Simulation summary

crystal	space group	system	theory	remark	result
WPtS2Se2	Cm	-	r2SCAN+D3(BJ)	-	W-site bond length averaged over the 8 nearest neighbours 2.617 Å
orthorhombic CrPt	No. 51	-	DFT-LDA	not the ground state; doubtful	average volume per atom 12.8 Å3/atom
tetragonal GeLuPt$_3$	No. 99	-	HSE06 hybrid DFT	-	average volume per atom 18.5 Å3/atom
orthorhombic AgCa$_4$N$_2$Sn	No. 38	-	PET-OMAD-S (machine-learned potential)	without LO-TO splitting	highest optical phonon frequency at Γ 470 1/cm
La2AuZnSi2	P-6m2	-	SevenNet-0 (machine-learned potential)	-	formation energy from the elements -0.76 eV/atom
tetragonal CoNbSe$_2$	No. 115	-	HSEsol	-	calculated band gap 0.00 eV
Ir3Au2	R-3m	-	PET-OMat-S (machine-learned potential)	-	average volume per atom 15.8 Å3/atom
orthorhombic Ge$_2$Ru	No. 64	-	DFT (PBEsol)	-	average volume per atom 16.0 Å3/atom
orthorhombic AlIr$_2$Pt$_3$	No. 65	-	SevenNet-0 (machine-learned potential)	-	formation energy from the elements -0.32 eV/atom
trigonal CuIO$_6$Sr	No. 163	-	PBEsol+DMFT	-	long-time d-shell moment in the paramagnet (maximum over sites) 1.605 μ_B; maximum short-time (τ = 0) d-shell moment 1.691 μ_B
orthorhombic ordered Hf$_{0.5}$Ti$_{0.5}$Cr$_2$	No. 51	uniaxial strain ε = -1.5% along [100]	HSE06 hybrid DFT	-	density of states N(E) averaged over approximately E$_F$ ± 0.4 eV 0.434 states/eV per atom; strain-induced change in total energy 2.031 meV/atom; tension-positive uniaxial stress -3.207 GPa
Sr3Ge2O7	I4/mmm	+1.5% uniaxial strain along [110]	DFT (PBEsol)	-	calculated minimum direct band gap 2.108 eV